1. hydroxylated monoclinic ZrO2(-111), with 4.5 bridging OH per nm², surface Zr atom (bonded to 6 O and H; 1.3 Å below the adsorbate-free surface's top heavy atom) beside intact adsorbed SiH2I2, coverage 0.75 per nm²: HSE06 ΔSCF on r²SCAN+rVV10 geometries (remark: its lab check passed, but had no case like this; its calibration, in a metal, may not carry over; at best metastable, as a reacted form is lower; a bond of the surface opens; less sure for a transition metal in a compound) core-level Zr 3d5/2 binding energy (from the vacuum level of the adsorbate-free surface, calibrated to one measured line) 186.33 eV
2. amorphous HfO2 with 6.7 F atoms/nm², Zr atom (bonded to 4 Cl, and to 2 F of the surface) of intact adsorbed ZrCl4, surface concentration Γ = 0.84 nm⁻²: HSE06 ΔSCF on r²SCAN+rVV10 geometries (remark: its lab check passed, but had no case like this; one small patch, and a learned potential made the glass; the surface is metastable, as it has a lower form; its calibration, in a metal, may not carry over; a bond of the surface opens; less sure for a transition metal in a compound) core-level Zr 3d5/2 binding energy (from the vacuum level of the adsorbate-free surface, calibrated to one measured line) 188.99 eV